Computed values

With DD-PBE0 on HSE06 geometries, we obtain for a Pt substitutional on Ti (Pt(Ti)) in tetragonal SrTiO₃ (I4/mcm) (charge +1, spin 1/2, about C1 symmetry, nucleus: Sr with 12 O at 2.64 to 2.86 Å, 3.38 Å from the atom with the most spin) (remark: some of the distortion may be the host's own) a ⁸⁷Sr quadrupolar coupling constant C_Q of 8.37 MHz and a ∫(ρ↑ − ρ↓) dV over the atom's Voronoi cell of 0.001 electrons. With r²SCAN on HSE06 geometries, we obtain for the C-Sr pair (C(O)–Sr(Hf)) in baddeleyite-type HfO₂ (charge -1, spin 1/2, on the O site with 3 Hf at a mean 2.08 Å, about C1 symmetry, nucleus: Sr with 6 O at 2.27 to 2.48 Å, part of the defect, 2.86 Å from the atom with the most spin) a ⁸⁷Sr quadrupolar coupling constant C_Q of 70.7 MHz and a ∫(ρ↑ − ρ↓) dV over the atom's Voronoi cell of 0.001 electrons.